Crystal & Space group & System & Functional & Remark & Result \\
\hline
SrMgS₂O₈ & R3̄, no. 148 & biaxially strained by +3% in the (0001) plane & HSE06 & - & calculated E_gap 7.82 eV \\
TaW & Cmme, no. 67 & - & PBEsol & - & cell volume per atom 16.5 Å³ per atom \\
TiCu₂Sb & P4/mmm, no. 123 & - & r2SCAN & - & heat of formation -0.17 eV atom⁻¹ \\
Na2NiZnO4 & P2/m & +1.2% uniaxial strain along [100] & r2SCAN & without LO-TO splitting & ω_max(Γ) 563 cm-1 \\
LiCuHgSnS₄ & I4̄, no. 82 & - & PBEsol & - & elastic constant C13 45.19 GPa; elastic constant C33 65.15 GPa; elastic constant C44 28.05 GPa; polycrystalline Poisson's ratio ν (Hill average) 0.335; longitudinal sound speed in the polycrystalline material 4.006 km/s; polycrystalline transverse sound velocity 1.997 km/s \\
K₂AgSb & Cmcm, no. 63 & -2.25% strain along [100], no Poisson relaxation & B3PW91 & - & calculated E_gap 2.11 eV \\
BaCdO₂ & Pnma, no. 62 & lattice fixed to that of SrCdO₂ & r2SCAN+D4 & - & softest optical mode frequency at q = 0 (negative if unstable) 66.90 cm-1; mean high-frequency relative permittivity 4.681; n_avg (long-wavelength limit, mean over directions) 2.164 \\
Pd₂AuZn₃ & P4/mmm, no. 123 & biaxially strained by +1% in the (001) plane & PBEsol & - & DOS near EF (about ±0.2 eV) 0.299 states/eV per atom; strain energy per atom 0.674 meV/atom; direction-averaged in-plane stress σip (positive for tension) 0.566 GPa \\